First-principles data

1. TiP-type zirconium monophosphide, B on the P site (site 1 of 2), 1/16 substitution: WC (remark: doubtful: it includes the strain energy of another functional's geometry) substitution energy 1.7 eV